DFT results

1. Si(001)-(2×1) slab with the remaining surface sites passivated by hydrogen, band of the Ge-N stretch of NH2 bonded to Ge (mixed with the wag of NH2 bonded to Ge; the lower in wavenumber of 2 such; one mode per cell) at the reacting site after the step NH3(g) → NH2* + H* (at the two atoms of one dimer (bare Ge and bare Ge)), in-plane cell area of 2.4 nm²: r²SCAN+rVV10 (remark: not checked against measurements; this method's intensities are noisy on Si and Ge, and weak ones by twofold or more; the product may have lower forms) IIR per cell (E ⊥ surface) 56 km/mol
2. hydroxylated (101) face of α-cristobalite SiO2 with 4.9 OH nm⁻² present as single silanols, band of the symmetric C-H stretch of CH3 bonded to N (4 modes per cell) at the reacting site before the step O-Hf(C5H5)(NMe2)2* → O-HfH(C5H5)(NMe2)* + MeN=CH2 (earlier: HfCp(NMe2)3 binds at O-H and loses NMe2 as HNMe2), in-plane cell area of 1.6 nm²: PBEsol (remark: not checked against measurements; rough, from few k-points) IIR per cell (in-plane, x + y) 210 km/mol